Simulation summary

We ran PET-MAD-S 1.6+D3(BJ) (machine-learned potential) on H$_3$TeCCl$_3$ (P2$_1$/c, no. 14) (uniaxial strain ∥ [010]: -1%) and found that its strain-induced change in total energy is 0.022 meV atom⁻¹ and its σ$_{uniaxial}$ (tensile > 0) is -0.071 GPa.